1. amorphous SiOₓ with x = 1.75 (modelled as Si40O70), reaction Si-O + HBr → Si-Br + H-O of one molecule with one Si-O bond, at one 1.64 Å bond picked for a low product, with the attacked Si bonded to 4 O, and the leaving O to 2 Si at an angle of 128° to the bond: transition-state theory on r2SCAN+rVV10 (remark: not checked against measurements; the glass is a bond-switching model; other bonds change too; a higher saddle may lie on the way; no tunnelling or back reaction) log10 of the prefactor in s⁻¹ (including the zero-point term, 900 °C) 12.2